Simulation summary

We ran PET-OMAD-S+D3(BJ) (machine-learned potential) on AgLi$_5$Cl$_6$ in C2/m and found that its formation energy is -1.71 eV per atom.